hydroxyl-terminated α-Al2O3(0001) (15.3 μ-OH/nm²), band of the symmetric C-H stretch of CH3 bonded to Si (3 modes per cell) at the reacting site before the step O-SiMe3* + TiCl4 → O-TiCl3* + SiMe3Cl (earlier: SiMe3(NMe2) binds at O-H and loses NMe2 as HNMe2), 1.4 nm² cell; PBEsol (remark: not checked against measurements; rough, from few k-points); sum of the two in-plane components of the infrared intensity per cell: 25 km/mol
F-covered SiO2(0001) (α-quartz, 9.7 F/nm²), etch step (*O)2SiF2 + HF(g) + NH3(g) → (*O)SiF3 + *OH + NH3(g) (HF breaking the Si-O back bond, with NH3 as the proton's relay), 1.44 nm² cell; rev-vdW-DF2//r²SCAN+rVV10 (remark: r2SCAN+rVV10 missed its lab check on barriers; a barrierless path may exist; a better way to the gas may need less; a higher saddle may lie on the way; the saddle covers only a later part of the step); effective activation energy Ea,eff (largest rise from any state to any subsequent state, desorption included): 0.86 eV
baddeleyite-type HfO2, pair made of a F-for-O substitution and an In-for-Hf substitution, in its lowest form at each charge; DD-r²SCAN (remark: the supercell may bias an open shell's anisotropy; not checked against measurements); change in formation energy per unit tensile biaxial strain in the (001) plane for charge state +1 with the Fermi level at the valence band maximum: -41 meV/%; linear coefficient of E_f(ε) for uniaxial stress in the [100] direction, ε > 0 in tension, charge state +1, εF at the VBM: -2 meV/%
In-Ga-O in the amorphous phase (In:Ga at. ratio 1:5), O atom (bonded to 1 In and 2 Ga at 1.86 to 2.15 Å), defect-free, quenched sample 7; LAK on r²SCAN geometries (remark: such values missed their lab check; a learned potential made the glass); ¹⁷O C_Q: 5.83 MHz
Mg1 Se4 Zn3 (space group P-43m), Sb-for-Zn substitution, an ordered alloy; DD-RSH-CAM; d_min(Sb–Se), q = +3: 2.51 Å; magnitude of the Sb displacement from its lattice site for defect charge +3: 0.01 Å; d_min(Sb–Se), q = +2: 2.64 Å; magnitude of the Sb displacement from its lattice site for defect charge +2: 0.01 Å; d_min(Sb–Se), q = +1: 2.73 Å; magnitude of the Sb displacement from its lattice site for defect charge +1: 0.01 Å
Ge(001)-(2×1) with all other surface sites capped by H, reaction GeCl4(g) → GeCl3* + Cl* (dissociative adsorption) at the two atoms of one dimer (bare Ge and bare Ge), 2.56 nm² cell; HSE06-D3(BJ)//r²SCAN+rVV10 with a ωB97M-V cluster correction (remark: r2SCAN+rVV10 missed its lab check on barriers); activation energy from the adsorbed state: 0.32 eV; TS energy vs. separated reactants: -0.29 eV; Ea,rev: 2.40 eV; overall reaction barrier, maximum energy rise from any state to a subsequent state: 0.32 eV
HCOO adsorbed on Ir(100), 1.19 nm² cell; rev-vdW-DF2; ΔEf per adsorbate at θ = 8.4 nm⁻² (ref. H2O(g), CH4(g), H2(g)): 1.42 eV; ΔEf per adsorbate at θ = 10.1 nm⁻² (ref. H2O(g), CH4(g), H2(g)): 1.92 eV
H2O* → OH* + H* on Mo(321) precovered with 1.2 C6H6/nm², 1.67 nm² cell; harmonic transition-state theory on RPBE//rev-vdW-DF2 (remark: any barrier to entering the layer is left out); log10 γ (reaction probability per gas-phase collision with the surface, no blocking by the layer, 300 °C): -2.8
product complex of the gas-phase protolysis Ru(dmpd)2 + CH3OH → Ru(CH3O)(dmpd) + Hdmpd, singlet; Hdmpd: 2,4-dimethyl-1,3-pentadiene, dmpd: 2,4-dimethylpentadienyl; ωB97M-V//ωB97X-D3(BJ) (remark: not checked against measurements); H − H(separated reactants) at 298 K: 45.9 kJ/mol
wurtzite AlN (space group P63mc), C on N's site next to Hf on Al's site, in its lowest form at each charge; r2SCAN (remark: one charge would lose its carrier to a band; not checked against measurements); (0/-) acceptor level above the valence band: 4.96 eV; linear pressure coefficient of ε(0/-1) − E_VBM: 15 meV/GPa; pressure derivative of the (0/-1) level depth below the conduction-band minimum: 27 meV/GPa
bare β-Si3N4(0001) surface, reaction WF5* → WF4* + F* (further dissociation; following WF6 → WF5* + F*; the grafted W is bonded to three N of the surface), 1.50 nm² cell; RPBE//r²SCAN+rVV10 (remark: not checked against measurements; the starting surface has a lower form); reaction barrier: 0.69 eV; Ea,rev: 2.57 eV
Si(111), with one CH3 on each top Si atom, one impact of a neutral 25 eV Ar atom, incident along the normal, aimed at a point 0.1 Å from the highest Si atom, on a line that passes 0.96 Å from H 2.3 Å above the top and 0.99 Å from H 2.3 Å above the top, slab at 0 K; RPBE on r²SCAN geometries (remark: not checked against measurements; a longer run might end differently; one trajectory, not a mean); net impact-induced energy change after slab relaxation, counting departed species at rest and taking the unimpacted slab plus free projectile as zero: 5.76 eV